{"compound": "4H-ZnS", "system": "Ga substituting for Zn (site 1 of 2), 1/16 substitution", "method": "DFT-PBE", "remark": "doubtful: the moment doesn't fit the electron count, so bands are partly filled on this k-mesh", "net magnetic moment of the simulation cell (spin only) [μB]": 0.667, "largest local spin magnetic moment μ_spin [μB]": 0.213}
{"compound": "GeSi5", "space_group": "P3m1, #156", "system": "neutral H interstitial, 24 atoms per supercell", "method": "DFT-PBE", "maximum change in position of a host atom [Å]": 0.540}
{"compound": "Si2GeN4", "space_group": "Fd-3m", "method": "PET-OMat-S+D3(BJ) (machine-learned potential)", "formation energy per atom [eV per atom]": -0.90}
{"compound": "In2PAs(11-20)", "space_group": "R3m, #160", "system": "6.3 Å thick layer", "method": "DFT-PBEsol", "computed band gap [eV]": 0.46}
{"compound": "FeB-type YPt(0 0 1)", "system": "11.0 Å thick layer", "method": "DFT-PBEsol", "nearest-neighbor distance averaged over all atoms [Å]": 2.803, "film thickness (nucleus to nucleus) [Å]": 9.723, "closest atom–atom distance [Å]": 2.739}
{"compound": "Li3Ag", "space_group": "Fm-3m", "system": "neutral Ag-on-Li antisite (next to 8 Li), 32-atom cell, Li-rich", "method": "DFT-r2SCAN", "defect formation enthalpy ΔH_f [eV]": 0.30}
{"compound": "TiTa2W3(1 0 0)", "space_group": "P2/m, #10", "system": "5.6 Å thick layer", "method": "DFT-r2SCAN", "computed band gap [eV]": 0.00}
{"compound": "La2CuSi(1 1 0)", "space_group": "P4/mmm, #123", "system": "5.1 Å thick layer", "method": "MACE-MPA-0 (machine-learned potential)", "surface energy σ [J m⁻²]": 0.61}
{"compound": "CrSBr", "space_group": "Pmmn, #59", "system": "nanosheet, 2-layer-thick film", "method": "DFT-HSE06", "largest local spin magnetic moment μ_spin [μB]": 3.099}
{"compound": "w-BN(10-10)", "system": "6.6 Å thick layer", "method": "revTPSS", "computed band gap [eV]": 4.70, "observed": "bulk BN (phase not stated): band gap = 6.4 eV (300 K, indirect)"}
{"compound": "Co5NiP3", "space_group": "Amm2, #38", "method": "PET-OMat-S (machine-learned potential)", "volume [Å^3/atom]": 10.7}
{"compound": "In4SeS3", "space_group": "R3m", "method": "PBE+D3(BJ)", "volume [Å^3/atom]": 27.0}
{"compound": "G-phase MnAl12(0 0 1)", "system": "11.1 Å thick layer", "method": "WC", "remark": "doubtful: it includes the strain energy of another functional's geometry", "surface energy σ [J m⁻²]": 1.29}
{"compound": "BeGeAs2", "space_group": "P3m1", "system": "(11-20) surface, 9.5 Å film", "method": "DFT-PBEsol", "IP [eV]": 5.14}
{"compound": "Hf6C5", "space_group": "C2/m, #12", "method": "PET-MAD-S 1.6 (machine-learned potential)", "frequency of the lowest Γ-point optical mode (negative values denote imaginary frequencies) [1/cm]": 123.7}
{"compound": "Pt2GeSi(1 0 0)", "space_group": "Pmma, #51", "system": "9.9 Å thick layer", "method": "DFT-PBE", "electron work function [eV]": 4.76}